Formula & Case & Theory & Remark & Result \\
\hline
In$_2$O$_3$ in the amorphous phase & O atom (bonded to 4 In at 2.09 to 2.28 Å), pristine structure from quench run 1 & LAK on r2SCAN geometries & such values missed their lab check; a learned potential made the glass & quadrupole coupling C_Q of ¹⁷O 2.29 MHz \\
amorphous InGaZnO4 of low density (4.75 g/cm³) & O atom (neighbours Ga at 1.78 Å (which has 4 O), Ga at 1.79 Å (3 O); 2.83 Å from the defect) at interstitial H (charge -1; as H on metal; nearest metals Ga at 1.6 Å, Ga at 3.3 Å, Zn at 3.5 Å, Zn at 3.5 Å and Ga at 3.6 Å) & HSE06 on r2SCAN geometries & such values missed their lab check; a learned potential made the glass; usually not the lowest form at this charge; includes a lasting rearrangement of the glass; the sign means little, as η is near 1 & quadrupole coupling C_Q of ¹⁷O 5.34 MHz; field-gradient asymmetry η 0.91 \\